Relaxed structures from a DFT study of Ga on As's site at the As core of the Lomer edge dislocation in GaAs (F-43m)

They can include metastable forms and reference structures, such as a clean host or a free molecule. Learned potentials proposed many of the starting structures, and made any amorphous part.

The defect in the dipole's cell (As279Ga281), relaxed in r2SCAN:
560
Lattice="19.9079 -20.1493 -2.0116 19.9108 20.1493 1.9971 0 0 16.0337" pbc="T T T"
Ga 19.947 -18 -0.011
As 22.045 -16.563 -0.014
As 18.077 -16.496 -0.012
Ga 24.445 -12.285 -0.013
Ga 20.456 -12.245 -0.013
Ga 16.557 -12.138 -0.011
Ga 12.635 -11.975 -0.007
As 26.518 -10.888 -0.011
As 22.467 -10.809 -0.013
As 10.616 -10.666 -0.004
As 14.643 -10.671 -0.01
As 18.542 -10.749 -0.011
Ga 8.62 -6.671 0
Ga 12.604 -6.671 -0.009
Ga 16.514 -6.56 -0.01
Ga 20.388 -6.474 -0.01
Ga 24.403 -6.462 -0.011
Ga 28.496 -6.381 -0.021
Ga 32.573 -6.374 -0.018
As 10.613 -5.364 -0.004
As 6.712 -5.223 -0.001
As 14.513 -5.223 -0.006
As 18.37 -5.034 -0.007
As 22.332 -5.024 -0.008
As 26.372 -4.973 -0.005
As 34.699 -5.01 -0.01
As 30.513 -4.87 0.014
Ga 9.394 -1.242 -0.006
Ga 11.828 -1.244 -0.001
Ga 5.544 -0.82 -0.003
Ga 15.68 -0.822 -0.004
Ga 1.526 -0.736 0
Ga 19.7 -0.74 -0.006
Ga 23.742 -0.694 -0.005
Ga 37.29 -0.691 0.005
Ga 27.837 -0.624 0.009
Ga 33.225 -0.668 0.063
As 19.544 -19.397 1.991
Ga 18.302 -15.088 1.991
Ga 22.265 -15.141 1.991
As 20.338 -13.665 1.991
As 24.353 -13.74 1.99
As 16.478 -13.511 1.993
Ga 18.549 -9.357 1.993
Ga 22.476 -9.363 1.992
Ga 26.519 -9.392 1.993
Ga 10.614 -9.325 1.999
Ga 14.639 -9.327 1.993
As 8.601 -8.012 2.004
As 12.628 -8.012 1.996
As 16.591 -7.928 1.995
As 20.486 -7.897 1.994
As 24.479 -7.926 1.993
As 28.518 -7.878 1.993
Ga 10.609 -4.034 2
Ga 6.834 -3.862 2.005
Ga 14.39 -3.862 1.996
Ga 18.168 -3.623 1.996
Ga 22.137 -3.591 1.996
Ga 26.231 -3.499 1.994
Ga 34.719 -3.508 1.992
Ga 30.655 -3.284 1.993
As 8.785 -2.517 1.996
As 12.438 -2.519 2.007
As 5.112 -2.211 2
As 16.115 -2.212 2.001
As 20.051 -2.143 1.998
As 24.054 -2.113 1.997
As 36.967 -2.127 1.989
As 28.217 -2.035 1.995
Ga 32.808 -2.038 1.991
Ga 8.188 1.908 1.998
Ga 13.039 1.905 2.004
Ga 4.055 2.099 1.999
Ga 17.175 2.096 2.002
Ga 21.195 2.147 2
Ga 25.136 2.207 1.998
Ga 35.932 2.206 1.987
Ga 28.802 2.687 1.993
Ga 32.257 2.663 1.992
As 10.615 3.099 2.001
As 6.244 3.462 1.996
As 14.988 3.456 2.005
As 19.097 3.58 2.003
As 23.073 3.64 2.001
As 26.775 3.94 1.996
As 34.28 3.933 1.99
As 30.537 4.285 1.993
Ga 8.607 7.717 2
Ga 12.63 7.716 2.001
Ga 16.699 7.859 2.002
Ga 20.691 7.895 2.002
Ga 24.585 8.011 1.999
Ga 28.506 8.178 1.995
As 10.618 9.236 2.001
As 14.626 9.257 2.002
As 18.681 9.327 2.002
As 22.599 9.397 2
As 26.497 9.479 1.999
Ga 24.622 13.589 1.999
Ga 16.743 13.661 1.982
Ga 20.745 13.677 1.999
As 18.801 15.122 2.002
As 22.766 15.114 1.997
Ga 33.224 -0.668 3.918
Ga 19.945 -18.001 3.993
As 22.043 -16.564 3.994
As 18.081 -16.49 4.002
Ga 24.444 -12.285 3.995
Ga 20.456 -12.245 3.996
Ga 16.556 -12.138 3.997
Ga 12.636 -11.973 4.001
As 26.518 -10.888 3.996
As 22.466 -10.81 3.996
As 10.615 -10.665 4.004
As 14.643 -10.67 3.998
As 18.542 -10.749 3.997
Ga 8.619 -6.67 4.008
Ga 12.604 -6.671 3.999
Ga 16.514 -6.56 3.998
Ga 20.389 -6.473 3.998
Ga 24.403 -6.462 3.998
Ga 28.496 -6.381 4.008
Ga 32.573 -6.374 4.004
As 10.613 -5.364 4.005
As 6.712 -5.222 4.007
As 14.513 -5.222 4.002
As 18.37 -5.034 4
As 22.333 -5.024 3.999
As 26.373 -4.973 3.993
As 34.699 -5.01 3.993
As 30.513 -4.871 3.971
Ga 9.394 -1.242 4.004
Ga 11.828 -1.244 4.009
Ga 5.544 -0.82 4.005
Ga 15.68 -0.822 4.005
Ga 1.526 -0.736 4.003
Ga 19.699 -0.739 4.003
Ga 23.742 -0.694 3.999
Ga 37.291 -0.692 3.973
Ga 27.837 -0.624 3.98
As 7.744 0.524 4
As 13.483 0.52 4.01
As 3.671 0.697 4.003
As 17.559 0.693 4.006
As 21.592 0.749 4.004
As 25.631 0.826 4.002
As 35.423 0.852 4.004
As 29.295 1.355 3.999
As 31.78 1.351 4.019
Ga 10.617 4.632 4.005
Ga 6.41 4.908 4.002
Ga 14.823 4.904 4.008
Ga 18.877 5.004 4.007
Ga 22.848 5.053 4.005
Ga 26.68 5.309 3.999
Ga 34.376 5.304 3.99
Ga 30.527 5.581 3.995
As 8.585 6.208 4.004
As 12.649 6.206 4.006
As 16.79 6.402 4.008
As 20.811 6.472 4.007
As 24.664 6.636 4.003
As 28.517 6.846 3.999
As 32.538 6.845 3.995
Ga 10.623 10.751 4.005
Ga 14.63 10.756 4.005
Ga 18.667 10.777 4.006
Ga 22.589 10.791 4.005
Ga 26.498 10.823 4.003
As 16.669 12.213 4.004
As 20.652 12.249 4.003
As 24.547 12.221 4.003
As 12.628 12.27 4.005
Ga 22.969 16.529 4.001
Ga 18.986 16.573 4.001
As 21.088 18.007 3.998
As 19.535 -19.399 5.998
Ga 18.301 -15.086 6.005
Ga 22.263 -15.142 5.999
As 20.337 -13.664 6.002
As 24.351 -13.742 5.998
As 16.48 -13.507 6.004
Ga 18.549 -9.356 6.001
Ga 22.475 -9.363 6
Ga 26.512 -9.401 6.005
Ga 10.614 -9.324 6.007
Ga 14.639 -9.325 6.001
As 8.6 -8.011 6.012
As 12.628 -8.011 6.005
As 16.591 -7.927 6.003
As 20.486 -7.896 6.002
As 24.478 -7.927 6.001
As 28.511 -7.892 6.004
Ga 10.608 -4.033 6.009
Ga 6.829 -3.861 6.013
Ga 14.392 -3.862 6.005
Ga 18.174 -3.623 6.004
Ga 22.151 -3.592 6.002
Ga 26.251 -3.516 5.995
Ga 34.785 -3.533 5.982
Ga 30.572 -3.388 5.983
As 8.782 -2.518 6.005
As 12.438 -2.52 6.016
As 5.103 -2.213 6.008
As 16.119 -2.213 6.009
As 20.06 -2.145 6.006
As 24.075 -2.114 6.003
As 36.961 -2.114 5.985
As 28.247 -2.023 5.994
As 32.815 -2.004 6.005
Ga 8.186 1.907 6.006
Ga 13.039 1.905 6.012
Ga 4.053 2.099 6.007
Ga 17.175 2.095 6.01
Ga 21.195 2.146 6.008
Ga 25.135 2.206 6.003
Ga 35.94 2.217 5.983
Ga 28.797 2.687 5.997
Ga 32.255 2.706 5.989
As 10.615 3.099 6.009
As 6.243 3.462 6.005
As 14.988 3.456 6.013
As 19.098 3.579 6.012
As 23.072 3.64 6.009
As 26.772 3.941 6.006
As 34.288 3.946 6.002
As 30.52 4.301 6.01
Ga 8.607 7.717 6.009
Ga 12.63 7.716 6.01
Ga 16.699 7.859 6.012
Ga 20.691 7.894 6.011
Ga 24.585 8.011 6.008
Ga 28.506 8.178 6.002
As 10.618 9.236 6.008
As 14.626 9.257 6.009
As 18.681 9.327 6.011
As 22.599 9.397 6.009
As 26.498 9.479 6.007
Ga 24.621 13.59 6.007
Ga 16.743 13.661 6.026
Ga 20.745 13.678 6.007
As 18.8 15.122 6.001
As 22.766 15.115 6.004
Ga 19.938 -18.006 8.006
As 22.037 -16.567 8.002
As 18.067 -16.503 8.004
Ga 24.442 -12.289 8.005
Ga 20.457 -12.242 8.004
Ga 16.557 -12.133 8.006
Ga 12.636 -11.967 8.01
As 26.515 -10.894 8.007
As 22.468 -10.808 8.004
As 10.614 -10.662 8.013
As 14.644 -10.666 8.007
As 18.543 -10.747 8.006
Ga 8.618 -6.67 8.017
Ga 12.604 -6.67 8.008
Ga 16.515 -6.56 8.007
Ga 20.39 -6.473 8.007
Ga 24.401 -6.466 8.005
Ga 28.484 -6.388 8.004
Ga 32.579 -6.392 8.005
As 10.613 -5.364 8.013
As 6.711 -5.222 8.016
As 14.514 -5.223 8.011
As 18.372 -5.034 8.009
As 22.335 -5.024 8.007
As 26.374 -4.973 8.004
As 34.681 -4.982 8.001
As 30.528 -4.868 8.002
Ga 9.392 -1.241 8.011
Ga 11.827 -1.243 8.017
Ga 5.538 -0.822 8.013
Ga 15.682 -0.823 8.013
Ga 1.517 -0.741 8.011
Ga 19.704 -0.741 8.011
Ga 23.748 -0.698 8.007
Ga 37.292 -0.703 7.991
Ga 27.845 -0.627 7.997
Ga 33.212 -0.641 8.003
As 7.74 0.522 8.008
As 13.484 0.519 8.018
As 3.663 0.695 8.01
As 17.561 0.692 8.014
As 21.598 0.747 8.011
As 25.638 0.822 8.008
As 35.415 0.832 7.993
As 29.292 1.353 8.004
As 31.779 1.357 7.999
Ga 10.616 4.63 8.013
Ga 6.408 4.907 8.01
Ga 14.823 4.902 8.016
Ga 18.878 5.002 8.015
Ga 22.849 5.051 8.013
Ga 26.679 5.311 8.009
Ga 34.376 5.312 8.002
Ga 30.522 5.593 8.011
As 8.584 6.206 8.012
As 12.649 6.204 8.014
As 16.79 6.4 8.016
As 20.811 6.471 8.015
As 24.663 6.637 8.012
As 28.511 6.854 8.012
As 32.537 6.85 8.005
Ga 10.62 10.74 8.017
Ga 14.632 10.746 8.017
Ga 18.676 10.766 8.021
Ga 22.591 10.791 8.013
Ga 26.498 10.825 8.01
As 16.677 12.195 8.024
As 20.653 12.248 8.011
As 24.547 12.222 8.011
As 12.627 12.258 8.012
Ga 22.957 16.528 8.008
Ga 18.977 16.557 8.003
As 21.072 18.006 8.004
As 19.535 -19.399 10.013
Ga 18.301 -15.086 10.004
Ga 22.261 -15.144 10.007
As 20.337 -13.665 10.005
As 24.349 -13.745 10.006
As 16.48 -13.507 10.009
Ga 18.549 -9.356 10.011
Ga 22.475 -9.364 10.009
Ga 26.512 -9.4 10.009
Ga 10.614 -9.323 10.018
Ga 14.64 -9.325 10.012
As 8.6 -8.011 10.021
As 12.628 -8.011 10.014
As 16.591 -7.927 10.012
As 20.487 -7.896 10.011
As 24.479 -7.927 10.01
As 28.516 -7.886 10.01
Ga 10.608 -4.033 10.017
Ga 6.828 -3.861 10.022
Ga 14.392 -3.861 10.013
Ga 18.175 -3.623 10.013
Ga 22.151 -3.593 10.013
Ga 26.247 -3.521 10.011
Ga 34.805 -3.533 10.008
Ga 30.541 -3.382 10.01
As 8.782 -2.518 10.013
As 12.439 -2.52 10.024
As 5.102 -2.213 10.017
As 16.12 -2.213 10.017
As 20.062 -2.145 10.015
As 24.076 -2.114 10.013
As 36.967 -2.114 10.006
As 28.241 -2.021 10.011
As 32.814 -2.024 10.008
Ga 8.183 1.905 10.014
Ga 13.039 1.903 10.02
Ga 4.048 2.096 10.016
Ga 17.177 2.093 10.018
Ga 21.198 2.144 10.016
Ga 25.141 2.202 10.014
Ga 35.915 2.2 10.004
Ga 28.8 2.684 10.01
Ga 32.261 2.684 10.008
As 10.614 3.097 10.017
As 6.238 3.459 10.012
As 14.989 3.454 10.021
As 19.1 3.577 10.019
As 23.077 3.636 10.017
As 26.775 3.939 10.012
As 34.283 3.943 10.006
As 30.529 4.289 10.009
Ga 8.605 7.712 10.018
Ga 12.63 7.71 10.02
Ga 16.7 7.854 10.021
Ga 20.694 7.89 10.022
Ga 24.585 8.012 10.016
Ga 28.501 8.187 10.012
As 10.617 9.23 10.018
As 14.626 9.25 10.019
As 18.684 9.32 10.024
As 22.599 9.397 10.017
As 26.493 9.485 10.016
Ga 24.62 13.591 10.016
Ga 16.743 13.672 10.016
Ga 20.746 13.674 10.015
As 18.801 15.124 10.011
As 22.763 15.115 10.013
Ga 19.944 -18.002 12.019
As 22.042 -16.564 12.011
As 18.081 -16.489 12.007
Ga 24.441 -12.289 12.01
Ga 20.455 -12.246 12.011
Ga 16.556 -12.138 12.016
Ga 12.636 -11.973 12.019
As 26.515 -10.894 12.011
As 22.465 -10.811 12.012
As 10.615 -10.665 12.021
As 14.643 -10.67 12.015
As 18.541 -10.749 12.014
Ga 8.619 -6.67 12.026
Ga 12.604 -6.67 12.017
Ga 16.515 -6.56 12.016
Ga 20.39 -6.473 12.016
Ga 24.401 -6.466 12.016
Ga 28.484 -6.389 12.016
Ga 32.578 -6.392 12.014
As 10.613 -5.364 12.022
As 6.71 -5.222 12.024
As 14.514 -5.222 12.019
As 18.372 -5.034 12.018
As 22.335 -5.023 12.017
As 26.374 -4.973 12.018
As 34.681 -4.982 12.017
As 30.527 -4.868 12.017
Ga 9.393 -1.241 12.019
Ga 11.827 -1.243 12.025
Ga 5.538 -0.822 12.022
Ga 15.682 -0.823 12.021
Ga 1.517 -0.741 12.025
Ga 19.704 -0.741 12.02
Ga 23.748 -0.698 12.02
Ga 37.292 -0.703 12.02
Ga 27.845 -0.627 12.026
Ga 33.212 -0.641 12.012
As 7.74 0.522 12.017
As 13.484 0.519 12.027
As 3.663 0.695 12.02
As 17.561 0.692 12.023
As 21.598 0.747 12.021
As 25.638 0.822 12.021
As 35.415 0.832 12.016
As 29.292 1.353 12.016
As 31.78 1.357 12.018
Ga 10.616 4.627 12.021
Ga 6.407 4.905 12.018
Ga 14.823 4.899 12.024
Ga 18.879 5 12.023
Ga 22.852 5.048 12.021
Ga 26.68 5.31 12.016
Ga 34.376 5.312 12.011
Ga 30.523 5.593 12.008
As 8.583 6.203 12.02
As 12.649 6.2 12.022
As 16.791 6.397 12.024
As 20.815 6.466 12.023
As 24.664 6.636 12.019
As 28.512 6.853 12.012
As 32.537 6.85 12.009
Ga 10.62 10.737 12.021
Ga 14.634 10.745 12.022
Ga 18.671 10.774 12.023
Ga 22.59 10.791 12.022
Ga 26.497 10.826 12.022
As 16.668 12.21 12.021
As 20.652 12.25 12.02
As 24.546 12.222 12.021
As 12.628 12.259 12.021
Ga 22.957 16.527 12.018
Ga 18.981 16.553 12.018
As 21.071 18.005 12.015
As 19.543 -19.397 14.02
Ga 18.302 -15.088 14.018
Ga 22.265 -15.141 14.016
As 20.337 -13.665 14.016
As 24.353 -13.741 14.015
As 16.478 -13.511 14.02
Ga 18.548 -9.358 14.018
Ga 22.474 -9.364 14.017
Ga 26.512 -9.401 14.014
Ga 10.614 -9.325 14.025
Ga 14.639 -9.327 14.019
As 8.601 -8.012 14.029
As 12.628 -8.012 14.021
As 16.59 -7.928 14.02
As 20.486 -7.897 14.019
As 24.478 -7.928 14.019
As 28.511 -7.892 14.016
Ga 10.608 -4.033 14.025
Ga 6.829 -3.861 14.03
Ga 14.392 -3.861 14.022
Ga 18.174 -3.623 14.022
Ga 22.151 -3.592 14.023
Ga 26.251 -3.516 14.027
Ga 34.785 -3.532 14.035
Ga 30.572 -3.388 14.037
As 8.782 -2.518 14.021
As 12.439 -2.52 14.031
As 5.104 -2.213 14.026
As 16.119 -2.213 14.026
As 20.06 -2.144 14.024
As 24.075 -2.114 14.024
As 36.961 -2.114 14.026
As 28.247 -2.023 14.029
As 32.815 -2.004 14.01
Ga 8.186 1.906 14.022
Ga 13.038 1.904 14.029
Ga 4.053 2.098 14.024
Ga 17.176 2.094 14.027
Ga 21.195 2.145 14.025
Ga 25.136 2.206 14.027
Ga 35.94 2.217 14.025
Ga 28.798 2.687 14.024
Ga 32.256 2.705 14.029
As 10.614 3.097 14.026
As 6.242 3.461 14.022
As 14.988 3.454 14.03
As 19.098 3.578 14.028
As 23.073 3.639 14.026
As 26.773 3.941 14.019
As 34.288 3.946 14.011
As 30.52 4.301 14.009
Ga 8.605 7.711 14.024
Ga 12.63 7.709 14.025
Ga 16.701 7.854 14.027
Ga 20.695 7.89 14.024
Ga 24.586 8.011 14.024
Ga 28.506 8.178 14.021
As 10.617 9.229 14.025
As 14.626 9.25 14.025
As 18.684 9.32 14.022
As 22.6 9.396 14.025
As 26.498 9.479 14.024
Ga 24.619 13.591 14.026
Ga 16.743 13.672 14.025
Ga 20.745 13.674 14.026
As 18.801 15.124 14.026
As 22.763 15.115 14.023
As 7.744 0.523 16.025
As 13.483 0.52 16.035
As 3.671 0.697 16.028
As 17.559 0.693 16.031
As 21.592 0.749 16.029
As 25.631 0.825 16.027
As 35.423 0.853 16.005
As 29.296 1.355 16.021
As 31.78 1.351 15.999
Ga 10.617 4.63 16.03
Ga 6.409 4.907 16.027
Ga 14.823 4.902 16.033
Ga 18.878 5.003 16.032
Ga 22.849 5.052 16.03
Ga 26.68 5.309 16.026
Ga 34.376 5.304 16.023
Ga 30.527 5.581 16.024
As 8.585 6.206 16.029
As 12.649 6.204 16.031
As 16.79 6.4 16.033
As 20.811 6.471 16.032
As 24.664 6.636 16.028
As 28.517 6.846 16.025
As 32.538 6.845 16.019
Ga 10.62 10.74 16.026
Ga 14.632 10.746 16.027
Ga 18.676 10.766 16.024
Ga 22.591 10.79 16.03
Ga 26.499 10.823 16.028
As 16.677 12.195 16.019
As 20.653 12.248 16.029
As 24.548 12.22 16.028
As 12.627 12.258 16.03
Ga 22.957 16.528 16.028
Ga 18.976 16.557 16.034
As 21.072 18.006 16.027
